DFT results

- ordered Zn₀.₅Cd₀.₅Te in Pm: bond-order (force field) mixing enthalpy with respect to R3m ZnTe and R3m CdTe 5.563 meV/atom